DFT results

PBE predicts that alpha-Bi2Pd (0 0 1) (C2/m) (16.8 Å film) has a nearest-neighbor distance averaged over all atoms of 2.851 Å, a distance between the top and bottom atomic planes of the slab of 14.48 Å and a min. internuclear distance of 2.813 Å.
PBE+D3(BJ) predicts that a freestanding sheet of TiZrNTe2 (R3m) (1 layer) has a nearest-neighbor distance averaged over all atoms of 2.478 Å, a geometric thickness (center to center of the outermost atoms) of 6.394 Å and a unit-cell edge length a of 3.372 Å.
PBEsol predicts that EuSrAsI (11-20) (R3m) (4.5 Å film) has a nearest-neighbor distance averaged over all atoms of 2.941 Å, a distance between the top and bottom atomic planes of the slab of 2.688 Å and a min. internuclear distance of 2.830 Å.
PBE+D3(BJ) gives a sheet of Hf2VS6 (C2/m) (2 layers) a nearest-neighbor distance averaged over all atoms of 2.453 Å, a geometric thickness (center to center of the outermost atoms) of 8.735 Å and an average layer-to-layer distance of 5.696 Å.
PBEsol predicts that a (010) slab of NiSi (nickel monosilicide) (about 8 Å thick, with Co for the outermost Ni) has a nearest-neighbor distance averaged over all atoms of 2.285 Å, a geometric thickness (center to center of the outermost atoms) of 6.385 Å and a substituent–host nearest-neighbor distance in the film of 2.229 Å.
PBEsol predicts that ordered TaGe0.5Si1.5 (0 1 0) (Amm2) (7.0 Å film) has a nearest-neighbor distance averaged over all atoms of 2.637 Å, a distance between the top and bottom atomic planes of the slab of 4.961 Å and a min. internuclear distance of 2.569 Å.
PBE gives Cu4Zn (1 1 0) (I4/m) (12.3 Å film) a nearest-neighbor distance averaged over all atoms of 2.527 Å, a distance between the top and bottom atomic planes of the slab of 11.19 Å and a min. internuclear distance of 2.468 Å.
PBE+D3(BJ) gives a freestanding sheet of InSbTe3 (R3m) (3 layers) a nearest-neighbor distance averaged over all atoms of 2.973 Å, a geometric thickness (center to center of the outermost atoms) of 26.69 Å and an average layer-to-layer distance of 9.797 Å.
PBEsol gives Ta3Ga2 (1 0 0) (P4/mbm) (10.3 Å film) a nearest-neighbor distance averaged over all atoms of 2.597 Å, a distance between the top and bottom atomic planes of the slab of 9.114 Å and a min. internuclear distance of 2.489 Å.
PBEsol predicts that AgAuTe (1 0 0) (Cmcm) (6.6 Å film) has a nearest-neighbor distance averaged over all atoms of 2.667 Å, a distance between the top and bottom atomic planes of the slab of 5.360 Å and a min. internuclear distance of 2.613 Å.
PBEsol gives the (100) surface of Hf4CP4 (I4/mmm) (6.8 Å film) a nearest-neighbor distance averaged over all atoms of 2.387 Å, a distance between the top and bottom atomic planes of the slab of 5.035 Å and a min. internuclear distance of 2.079 Å.
PBE predicts that ordered ZnS0.5Se0.5 (0 1 0) (Pmc21) (6.8 Å film) has a nearest-neighbor distance averaged over all atoms of 2.369 Å, a distance between the top and bottom atomic planes of the slab of 4.985 Å and a min. internuclear distance of 2.334 Å.